MS1 predicts that the Sr-Y-Zn-Ga compound SrYZn2Ga2 [#164] (remark: doubtful: it includes the strain energy of another functional's geometry) has a formation energy of -0.5 eV/atom. HSE06 gives SrRhO6Cl [#149] (remark: doubtful: two programs disagree under PBEsol) a formation energy of -0.7 eV/atom. RPA@r2SCAN predicts that the Mg-Cu-In compound MgCu4In [#216] has a formation energy of -0.1 eV/atom. PBEsol gives cesium potassium vanadium bromide (Cs2KVBr6) [#225] (ferromagnetic configuration) a formation energy of -1.6 eV/atom. r2SCAN gives AgSbF4 [#123] a formation energy of -2.0 eV/atom. SCAN+rVV10 gives CO2 [#136] (relaxed from P41212) a formation energy of -1.4 eV/atom. WC gives the Ag-In-Bi compound Ag4InBi [#216] a formation energy of 0.0 eV/atom. HSE06 gives HgCd3S3Te [R3m] (remark: doubtful: it includes the strain energy of another functional's geometry) a formation energy of -0.6 eV/atom. r2SCAN predicts that the Y-Sc-Ni compound Y2ScNi9 [#166] has a formation energy of -0.3 eV/atom. PET-OMAD-S (machine-learned potential) predicts that MgAg2GeTe4 [#1] has a formation energy of -0.2 eV/atom. HSE06 predicts that the La-Cu-Sn compound La3Cu4Sn4 [#217] (remark: doubtful: it includes the strain energy of another functional's geometry) has a formation energy of -0.5 eV/atom. HSE06 predicts that ordered GdCuAl0.5Ga2.5 [#38] (remark: doubtful: it includes the strain energy of another functional's geometry) has a formation energy of -0.5 eV/atom.